bcc potassium, +2% uniaxial deformation along [110] by DFT (LDA) → density of states within about 0.2 eV of the Fermi level 0.663 states/eV per atom, mean Fermi velocity 8.680 10⁵ m/s, Drude plasma energy (mean over directions) 4.696 eV, resistivity times mean free path, ρλ (mean over directions) 19.22 10⁻¹⁶ Ω m², energy relative to the unstrained cell 0.357 meV/atom, uniaxial stress, positive in tension 0.135 GPa; vs expt.: unstrained K (Im-3m): plasma energy = 3.84 eV (300 K, extrapolated from infrared, Drude fit from infrared)